DFT results

Ni6 Ta1 V2 Zn3 [No. 65] by AM05 (remark: doubtful: it includes the strain energy of another functional's geometry) => energy of mixing from VNi2Zn and TaNi2Zn in the P4/mmm structure -7.870 meV/atom
Ac1 Cs2 Te4 Y1 [No. 44] by MACE-MPA-0 (machine-learned potential) => volume 43.5 Å³/atom
Br3 Pb1 Tl1 [No. 63], Se_Br center (2-fold site), on 1 of 18 sublattice sites by MACE-MPA-0 (machine-learned potential) => substitution energy 1.49 eV
Al2 Ge2 La1 [No. 164], Zn_Al center, on 1 of 12 sublattice sites by PET-MAD-S 1.6 (machine-learned potential) => substitution energy -0.09 eV
Hf1 N2 Sc1 [No. 166] by r²SCAN+SOC => calculated band gap 0.00 eV
Si1 Zr2(101̄0) surface [No. 189], 12.7 Å thin film by HSEsol => calculated band gap 0.00 eV; vs measured: bulk Si1 Zr2 (tetragonal, I4/mcm): band gap = 0 eV (metallic, no gap)
Ba4 Ge1 Si1 [No. 166], neutral V_Ba center (next to 3 Ge and 1 Si), pure-element reservoirs, 24-atom supercell by WC (remark: doubtful: it includes the strain energy of another functional's geometry) => defect formation energy 1.91 eV
CsHIF7 [P-1], (100) surface, 10.2 Å film by GGA-PBEsol => calculated smallest direct gap 4.538 eV
Cu5 Rh2(1 0 0) surface [No. 15], 11.4 Å thin film by r²SCAN => mean distance to the nearest neighbour 2.511 Å, distance between the film's outermost nuclei 10.34 Å, shortest distance between two atoms 2.473 Å
Zr4NiC3 [P63/mmc], Cl substituting for C (site 1 of 2), 1 in 18 by PET-MAD-S 1.6 (machine-learned potential) => substitution energy -0.35 eV
Ir3 Y5 [No. 9], Lu_Y center (5-fold site), on 1 of 20 sublattice sites by rev-vdW-DF2 (remark: doubtful: it includes the strain energy of another functional's geometry) => substitution energy -0.09 eV
stannite-type Cu₂CdSnSe₄, Ni_Cu center, on 1 of 8 sublattice sites by r²SCAN => lattice constant a 5.846 Å, lattice constant c 11.47 Å, mean distance from the doped site to its 4 nearest neighbours 2.368 Å, change in volume per atom -0.239 %
Co8 Fe1 [No. 139] by MEAM (force field) => bulk modulus 202 GPa
CrIr2Rh [Ama2] by r²SCAN+rVV10 => net moment 0.32 μB/atom
O1 Sc6 Sn2 [No. 164], neutral Sn_Sc center, 27-atom supercell by HSE => density of states within about 0.4 eV of the Fermi level 0.728 states/eV per atom
Al1 Ga2 Ir3(1 1 0) surface [No. 123], 8.5 Å thin film by r²SCAN+SOC (remark: doubtful: it includes the strain energy of another functional's geometry) => surface energy 1.52 J/m2
Mg3 S5 Te3 Zn5 [No. 156], As_S center (site 5 of 5), on 1 of 15 sublattice sites by r²SCAN => lattice constant a 4.067 Å, lattice constant c 27.08 Å, mean distance from the doped site to its 4 nearest neighbours 2.410 Å, change in volume per atom 0.404 %
Na1 O2 S1(0 0 1) surface [No. 13], 5.8 Å thin film by r²SCAN => ionization energy 4.63 eV
Cu1 Ni1 O2 [No. 98] by r²SCAN-L (remark: doubtful: it includes the strain energy of another functional's geometry) => energy of formation -0.90 eV/atom
Br5 P1(0 0 1) surface [No. 57], 8.4 Å thin film by HSE => calculated band gap 2.57 eV
Ge3 Si1 Ti2 [No. 21], neutral V_Ge center (10-fold site), pure-element reservoirs, 36-atom supercell by GGA-PBEsol => defect formation energy 1.92 eV
Al2 Sc3 Zn1 [No. 123], Li_Zn center, on 1 of 4 sublattice sites by r²SCAN+D3(BJ)-ATM+SOC => density of states within about 0.4 eV of the Fermi level 0.537 states/eV per atom
Au5 Cu2 [No. 15] by EAM (force field) (remark: without LO-TO splitting) => top optical phonon 186 cm-1
Al2 Co1 La1 Mg1 [No. 123], Ni_Co center, on 1 of 8 sublattice sites by PET-OMat-S (machine-learned potential) => substitution energy -0.11 eV